Simulation summary

Q: What does rev-vdW-DF2 give for solid Zr2(C12H22N2Si2)2(NMe2)4 (C2/c molecular crystal with 2 formula units in the primitive unit cell)?
A: The average Zr-N bond distance is 2.185 Å, the average Zr-C bond distance is 2.745 Å, the average distance between bridged Zr atoms is 3.619 Å, the closest approach of carbon and hydrogen atoms in different molecules is 2.80 Å, the shortest intermolecular d(H···H) is 2.25 Å and the shortest intermolecular d(C···C) is 3.53 Å.